Simulation summary

Q: What does SCAN+rVV10 give for YbAgSe₂ (ytterbium silver selenide) (P2₁2₁2₁, No. 19)?
A: The density of states within about 0.4 eV of the Fermi energy is 0.000 states/eV per atom.

Task: estimate the r²SCAN result for a neutral interstitial carbon atom in Ti-Co-Al compound TiCo₂Al₅ (I4/mmm, No. 139) (supercell size: 32 atoms).
Answer: density of states within about 0.4 eV of the Fermi energy 0.378 states/eV per atom

Q: What does HSE give for a neutral Ta-on-Ir antisite in Ta7Ir (Pm-3) (32-atom cell)?
A: The density of states within about 0.4 eV of the Fermi energy is 0.689 states/eV per atom.

Task: estimate the r²SCAN result for a neutral S vacancy (site 2 of 10) in V3S5 (P1) (32-atom cell) (remark: doubtful: the average over energy may be far from the value at the Fermi level itself, and can even change the other way).
Answer: density of states within about 0.4 eV of the Fermi energy 0.367 states/eV per atom and spin polarization near the Fermi level 43.59 %

Q: What does DFT-LDA give for copper on the molybdenum site in β-Mn-type Al₂Mo₃C (1/12 substitution)?
A: The density of states within about 0.4 eV of the Fermi energy is 0.561 states/eV per atom.

Q: What does vdW-DF3-opt2 give for MAX-phase GaTi₂C?
A: The density of states within about 0.4 eV of the Fermi energy is 0.394 states/eV per atom.

Q: What does r²SCAN give for Ca6Ir6Al2Ga (Immm)?
A: The density of states within about 0.4 eV of the Fermi energy is 0.450 states/eV per atom and the mixing energy relative to Ca₂Ir₂Ga and Ca₂Ir₂Al in the Immm structure is -0.098 meV per atom.

Task: estimate the GGA-PBEsol result for TiCuAg3Al (Amm2).
Answer: density of states within about 0.4 eV of the Fermi energy 0.398 states/eV per atom and mixing energy relative to TiCu₄Al and TiAg₄Al in the Cmmm structure 33.94 meV per atom